Calculations on the ligand transfer F* + SOCl2 → Cl* + SOFCl, which hands Cl to a top In atom (originally bonded to 3 O and 3 F) on fluorine-terminated bixbyite-type In<sub>2</sub>O<sub>3</sub>(111) with a F surface density of 3.4 nm⁻² (A = 1.78 nm² per surface cell) with r²SCAN+rVV10 (remark: the product has a lower form) yield a length of the newly formed Cl-In bond in the product of 2.38 Å.